Calculated properties

* BaScInSi₂ (space group No. 65), biaxially strained by +2.4% in the (001) plane, cell otherwise fixed: LDA density of states within about 0.2 eV of the Fermi energy 0.538 states/eV per atom
* ordered GaP₀.₂₅As₀.₇₅ (space group No. 160), uniaxial strain ∥ [0001]: -4.5%: GGA-PBE direction-averaged hole mass m_h (harmonic mean) 0.192 m0, total energy per atom referenced to zero strain 19.58 meV atom⁻¹, tension-positive uniaxial stress -5.955 GPa